Task: estimate the ωB97X-D3(BJ) result for gaseous LaH(OiPr)2⁻ (doublet, anion of: hydridodiisopropoxolanthanum).
Answer: zero-point energy correction 5.398 eV

Q: What does ωB97X-D3(BJ) give for gaseous Mn(CF3)(CO)4⁺ (doublet, cation of: tetracarbonyl(trifluoromethyl)manganese) (remark: a ground state's spin is unsure)?
A: The zero-point energy correction is 1.296 eV.

Task: estimate the ωB97X-D3(BJ) result for gaseous MnCp(CO)(CNMe)⁺ (sextet, cation of: carbonyl(cyclopentadienyl)(methyl isocyanide)manganese) (remark: a ground state's spin is unsure).
Answer: zero-point energy correction 3.775 eV

Task: estimate the ωB97X-D3(BJ) result for gaseous Cu(acac)(PMe3) (name: (acetylacetonato)(trimethylphosphine)copper).
Answer: zero-point energy correction 6.213 eV

Task: estimate the ωB97X-D3(BJ) result for gaseous Ga(NH2)(NHtBu)2⁺ (doublet, cation of: amidobis(tert-butylamido)gallium).
Answer: zero-point energy correction 8.227 eV

Task: estimate the ωB97X-D3(BJ) result for gaseous MgPhCl⁺ (doublet, rearranged, cation of: chloro(phenyl)magnesium).
Answer: zero-point energy correction 2.496 eV